Simulation summary

1. NiRhCu2 (C2/m): r²SCAN spontaneous magnetization 0.20 T, degree of spin polarisation at the Fermi energy -46 %
2. La2AlSn2 (Immm): r²SCAN spontaneous magnetization 0.049 T, degree of spin polarisation at the Fermi energy -19 %
3. V4GaGeN2 (P-6m2): r²SCAN spontaneous magnetization 0.036 T, degree of spin polarisation at the Fermi energy -9 %
4. Mn2AsO6 (P321): r2SCAN+U spontaneous magnetization 0.94 T, degree of spin polarisation at the Fermi energy 100 %
5. KBe2CrF8 (R-3): r2SCAN+U spontaneous magnetization 0.23 T
6. Mn15SnO24 (R-3): r2SCAN+U spontaneous magnetization 1.64 T, degree of spin polarisation at the Fermi energy 100 %
7. Cs3CeNp3S8 (R-3m): r2SCAN+rVV10 spontaneous magnetization 0.29 T, degree of spin polarisation at the Fermi energy 100 %
8. CoPd6Zn5 (Immm): r²SCAN spontaneous magnetization 0.15 T, degree of spin polarisation at the Fermi energy -19 %
9. Mg30NiMnO32 (P4/mmm): r2SCAN+U spontaneous magnetization 0.058 T
10. VMnNi6 (P4/mmm): r²SCAN spontaneous magnetization 0.69 T, degree of spin polarisation at the Fermi energy -51 %
11. Sr2NiRh3 (R-3m): r²SCAN spontaneous magnetization 0.014 T, degree of spin polarisation at the Fermi energy -15 %
12. Fr3TiF6 (Immm): r2SCAN+U spontaneous magnetization 0.051 T
13. CrCo2Pt3 (Cmmm): r²SCAN spontaneous magnetization 0.66 T, degree of spin polarisation at the Fermi energy -6 %
14. Au2TiAl (P4/mmm): r²SCAN spontaneous magnetization 0.20 T, degree of spin polarisation at the Fermi energy 21 %
15. Cs2CuFe3F12 (P-1): r2SCAN+U spontaneous magnetization 0.12 T
16. Y6CoGa2 (P-62m): r²SCAN spontaneous magnetization 0.10 T, degree of spin polarisation at the Fermi energy 46 %